## tetragonal Si3O4Br2Cl2 in I41
r²SCAN results
decomposition energy ΔE_d (compound minus competing phases): 17 meV per atom

## hexagonal W2Mo2ReC5 in P-6m2
GGA-PBE results
net magnetic moment μ: 0.0 μ_B/atom

## orthorhombic Y3FeO6 in Cmc21
HSE results
calculated energy gap: 4.3 eV

## orthorhombic strontium nickelate in Pnma
r2SCAN+U results
net magnetic moment μ: 0.0 μ_B/atom